When the transition state of OH⁻-mediated Sc-O bond scission in ScCl2(H2O)-OSc(OH)2(H2O) (a Sc2O3 cluster model) in aqueous solution (3 further explicit waters, etchant at 1 mol/L, hydrolysis; at this point: Sc-O breaks) is calculated with B3LYP-D4/C-PCM, the r(Sc–O_leaving) is 3.122 angstrom and the unsigned wavenumber of the imaginary mode is 82 cm⁻¹.